Computed values

vdW-DF2 run on MnFe2Pt2Ni5 (P4mm) finished: density of states within about 0.2 eV of the Fermi level = 1.176 states/eV per atom, spin polarisation near the Fermi level = -44.50 %, largest spin moment on one atom = 3.372 μB
PBEsol run on PdNiIn2Bi (P3m1) finished: energy of formation = -0.2 eV per atom
r2SCAN run on Ta2V2CrRh (P2/m) finished: density = 11.66 g/cm³, mean distance to the nearest neighbour = 2.633 Å
MACE-MPA-0 (machine-learned potential) run on Pd7Cu2 (C2/m, #12) finished: shear modulus (Hill average) = 49.23 GPa, Young's modulus (Hill average) = 132.6 GPa, Poisson's ratio (Hill average) = 0.347, longitudinal speed of sound in a polycrystal = 4.393 km/s, transverse speed of sound in a polycrystal = 2.127 km/s, elastic Debye temperature = 290.0 K
HSE06 run on VCo (Pm-3m, #221), -1.5% [111] uniaxial strain finished: net moment = 1.0 μB per atom
SevenNet-0 (machine-learned potential) run on Ba2SrFe3O9 (P-3m1, #164), +2.25% [11-20]/[1-100] shear strain finished: energy relative to the unstrained cell = 0.975 meV/atom, shear stress = 1.148 GPa
PBEsol run on KIn3Sb2Te2 (P-4m2, #115) (remark: without LO-TO splitting) finished: top optical phonon = 181 cm⁻¹
HSE06 run on Sr4Pt3P (Pmm2, #25) (remark: without LO-TO splitting) finished: top optical phonon = 324 cm⁻¹